SG4 predicts that Ga3In2As4Sb (R3m, No. 160) (-2% equibiaxial strain in (0001)) has a calculated band gap of 0.0 eV.
HSE06 gives Pt2RhSi (C2/m, No. 12) a calculated band gap of 0.0 eV.
SOGGA11 gives In6AsPS4 (C2/m, No. 12) a calculated band gap of 0.0 eV.
HSE12s predicts that monoclinic TaInO4 (-1% equibiaxial strain in (001)) has a calculated band gap of 5.8 eV.
rVV10 gives Hg2SbPO4I2 (Pm) a calculated band gap of 1.1 eV.
HSE06 gives SnAuLa (P6_3mc, No. 186) (-2% equibiaxial strain in (0001)) a calculated band gap of 0.0 eV.
HSE06 gives 2H-AlAgO2 a calculated band gap of 2.9 eV. Experiment gives AlAgO2 (orthorhombic β, Pna21) a band gap of 2.95 eV.
TASK predicts that wurtzite AlP (P63mc) (-1% biaxial strain in the (0001) plane) has a calculated band gap of 3.0 eV. Measurements on unstrained AlP (zinc blende, F-43m) find a band gap of 2.43 eV (298 K).